First-principles data

Calculations on the (10-10) surface of Al6SbAs5 (P31m) (12.2 Å film) with GGA-PBEsol yield a calculated band gap of 1.31 eV.
With r²SCAN, we obtain for substitutional boron on the phosphorus site (B_P) in a sheet of PTe2Ti2 (14.3% B) a height between the outermost atoms of 6.308 Å, a mean distance from the doped site to its 6 nearest neighbours of 2.347 Å and a change in area per atom of -1.386 %.
With SevenNet-0 (machine-learned potential), we obtain for a (0001)-oriented surface of AgS3Ti3 (P63/mmc, No. 194) (6.7 Å film) a surface energy of 0.63 J/m2.
Calculations on a (0 0 1)-oriented surface of C49 Si2Ti (5.3 Å film) with r²SCAN yield a density of states within about 0.2 eV of the Fermi level of 0.431 states/eV per atom.